DFT results

formula	case	theory	remark	initial-state Zn 1s binding energy relative to the average for zinc in the defect-free film [eV]	Zn 1s binding energy shift in the initial-state approximation, relative to the same atom without the defect [eV]
amorphous InGaZnO4 of low density (4.75 g/cm³)	Zn atom (bonded to 4 O; to 3 O without the defect; 2.86 Å from the defect) at interstitial H (charge +1; as a hydroxyl; nearest metals In at 2.7 Å, In at 2.8 Å, Zn at 2.9 Å, In at 3.2 Å and In at 3.6 Å)	r2SCAN	not checked against measurements; a learned potential made the glass; includes a lasting rearrangement of the glass; without the cell's charged background, about 0.2 eV higher per unit of positive charge; with the core hole its sign may differ	0.38	-0.19
amorphous In-Zn-O with In:Zn = 1:3	Zn atom (bonded to 3 O; to 4 O without the defect; 1.81 Å from the defect) at an O vacancy (charge 0; the missing O was bonded to 1 In and 3 Zn; nearest metals Zn at 1.6 Å, Zn at 1.8 Å, In at 1.9 Å, Zn at 3.1 Å and Zn at 3.2 Å)	r2SCAN	not checked against measurements; a learned potential made the glass; it may ionize in a larger cell; with the core hole its sign may differ	0.98	0.60
non-crystalline In–Ga–Zn oxide with [In]:[Ga]:[Zn] = 1:3:2	Zn atom (bonded to 4 O and 1 H; to 4 O without the defect; 1.91 Å from the defect) at interstitial H (charge -1; as H on metal; nearest metals In at 1.7 Å, Zn at 1.9 Å, Ga at 2.3 Å, Ga at 2.9 Å and In at 3.3 Å)	r2SCAN	not checked against measurements; a learned potential made the glass; usually not the lowest form at this charge; without the cell's charged background, about 0.2 eV higher per unit of positive charge; with the core hole its sign may differ	0.21	0.18
non-crystalline In–Ga–Zn oxide with [In]:[Ga]:[Zn] = 4:2:3	Zn atom (bonded to 4 O; to 5 O without the defect; 2.37 Å from the defect) at an O vacancy holding two H (charge +2; as one H on metal and a hydroxyl; the missing O was bonded to 1 In, 1 Ga and 2 Zn; nearest metals Ga at 1.8 Å, Zn at 2.1 Å, In at 2.5 Å, Zn at 2.9 Å and Zn at 3.5 Å)	r2SCAN	not checked against measurements; a learned potential made the glass; without the cell's charged background, about 0.2 eV higher per unit of positive charge; with the core hole its sign may differ	0.33	0.46
non-crystalline In–Ga–Zn oxide with [In]:[Ga]:[Zn] = 5:1:6	Zn atom (bonded to 4 O; 3.09 Å from the defect) at an O vacancy holding one H (charge -1; as H on metal; the missing O was bonded to 1 In, 1 Ga and 1 Zn; nearest metals Ga at 1.6 Å, In at 2.2 Å, Zn at 2.9 Å, In at 3.3 Å and In at 3.5 Å)	r2SCAN	not checked against measurements; a learned potential made the glass; it may ionize in a larger cell; metals trap two of the electrons, and in HSE06 such forms are almost never as stable as charge +1; without the cell's charged background, about 0.2 eV higher per unit of positive charge; with the core hole its sign may differ	-0.36	-0.29
non-crystalline In–Ga–Zn oxide with [In]:[Ga]:[Zn] = 3:1:2	Zn atom (neighbours O at 1.97, 2.02, 2.12 and 2.17 Å; H at 1.71 Å; nearest metal Ga at 2.74 Å; 1.71 Å from the defect) at interstitial H (charge -1; as H on metal; nearest metals Zn at 1.7 Å, Ga at 1.8 Å, In at 2.6 Å, Ga at 3.2 Å and Zn at 3.2 Å)	r2SCAN	not checked against measurements; a learned potential made the glass; usually not the lowest form at this charge; without the cell's charged background, about 0.2 eV higher per unit of positive charge; with the core hole its sign may differ	-0.16	-0.29
amorphous In-Ga-Zn oxide (In:Ga:Zn = 1:1:2)	Zn atom (bonded to 4 O; 2.93 Å from the defect) at an O vacancy (charge +2; the missing O was bonded to 1 In, 1 Ga and 2 Zn; nearest metals Zn at 2.4 Å, In at 2.5 Å, Zn at 2.7 Å, Zn at 2.9 Å and Ga at 3.0 Å)	r2SCAN	not checked against measurements; a learned potential made the glass; includes a lasting rearrangement of the glass; without the cell's charged background, about 0.2 eV higher per unit of positive charge; with the core hole its sign may differ	0.09	0.24
amorphous In-Zn-O with In:Zn = 1:1	Zn atom (bonded to 4 O; 3.43 Å from the defect) at an O vacancy (charge 0; the missing O was bonded to 2 In and 2 Zn; nearest metals Zn at 1.6 Å, In at 2.0 Å, Zn at 2.1 Å, In at 2.3 Å and Zn at 3.4 Å)	r2SCAN	not checked against measurements; a learned potential made the glass; it may ionize in a larger cell; with the core hole its sign may differ	0.18	0.12
amorphous In-Zn-O with In:Zn = 1:5	Zn atom (bonded to 4 O; 2.90 Å from the defect) at interstitial H (charge +1; as a hydroxyl; nearest metals Zn at 2.5 Å, Zn at 2.5 Å, Zn at 2.5 Å, Zn at 2.6 Å and Zn at 2.7 Å)	r2SCAN	not checked against measurements; a learned potential made the glass; without the cell's charged background, about 0.2 eV higher per unit of positive charge; with the core hole its sign may differ	0.30	0.02
non-crystalline In–Ga–Zn oxide with [In]:[Ga]:[Zn] = 1:1:4	Zn atom (bonded to 4 O; to 5 O without the defect; 2.69 Å from the defect) at interstitial H (charge +1; as a hydroxyl; nearest metals Ga at 2.5 Å, Zn at 2.5 Å, Zn at 2.6 Å, Zn at 2.7 Å and In at 2.8 Å)	r2SCAN	not checked against measurements; a learned potential made the glass; without the cell's charged background, about 0.2 eV higher per unit of positive charge; with the core hole its sign may differ	0.33	0.03
non-crystalline In–Ga–Zn oxide with [In]:[Ga]:[Zn] = 2:1:2	Zn atom (neighbours O at 1.92, 1.92, 2.02 and 2.09 Å; nearest metal Zn at 2.98 Å; 2.65 Å from the defect) at interstitial H (charge +1; as a hydroxyl; nearest metals In at 2.6 Å, Zn at 2.7 Å, In at 2.7 Å, In at 2.7 Å and In at 2.8 Å)	r2SCAN	not checked against measurements; a learned potential made the glass; without the cell's charged background, about 0.2 eV higher per unit of positive charge; with the core hole its sign may differ	0.27	0.42
non-crystalline In–Ga–Zn oxide with [In]:[Ga]:[Zn] = 10:1:1	Zn atom (neighbours O at 1.96, 2.04, 2.07, 2.07 and 2.39 Å; nearest metal In at 2.97 Å; 2.18 Å from the defect) at interstitial H (charge +1; as a hydroxyl; nearest metals Zn at 2.2 Å, In at 2.5 Å, In at 2.6 Å, In at 2.7 Å and In at 2.9 Å)	r2SCAN	not checked against measurements; a learned potential made the glass; without the cell's charged background, about 0.2 eV higher per unit of positive charge; with the core hole its sign may differ	-0.11	0.30
non-crystalline In–Ga–Zn oxide with [In]:[Ga]:[Zn] = 1:3:6	Zn atom (bonded to 5 O; 2.59 Å from the defect) at interstitial H (charge +1; as a hydroxyl; nearest metals Zn at 2.4 Å, Zn at 2.5 Å, Zn at 2.6 Å, Zn at 2.8 Å and Zn at 2.9 Å)	r2SCAN	not checked against measurements; a learned potential made the glass; includes a lasting rearrangement of the glass; without the cell's charged background, about 0.2 eV higher per unit of positive charge; with the core hole its sign may differ	0.45	0.18
amorphous Ga-Zn-O with Ga:Zn = 1:1	Zn atom (with a share of the trapped electrons; neighbours O at 1.98, 1.98 and 2.29 Å; nearest metal Zn at 2.51 Å; 2.93 Å from the defect) at interstitial H (charge -1; as a hydroxyl; nearest metals Ga at 2.3 Å, Zn at 2.5 Å, Zn at 2.8 Å, Zn at 2.9 Å and Zn at 3.0 Å)	r2SCAN	not checked against measurements; a learned potential made the glass; metals trap two of the electrons, and in HSE06 such forms are almost never as stable as charge +1; includes a lasting rearrangement of the glass; without the cell's charged background, about 0.2 eV higher per unit of positive charge; with the core hole its sign may differ	0.75	1.35
amorphous In-Ga-Zn oxide (In:Ga:Zn = 1:2:1)	Zn atom (bonded to 4 O; 3.97 Å from the defect) at an O vacancy holding one H (charge -1; as H on metal; the missing O was bonded to 1 In, 2 Ga and 1 Zn; nearest metals Ga at 1.6 Å, In at 1.8 Å, Ga at 2.1 Å, Zn at 2.6 Å and Zn at 3.6 Å)	r2SCAN	not checked against measurements; a learned potential made the glass; metals trap two of the electrons, and in HSE06 such forms are almost never as stable as charge +1; without the cell's charged background, about 0.2 eV higher per unit of positive charge; with the core hole its sign may differ	-0.63	-0.30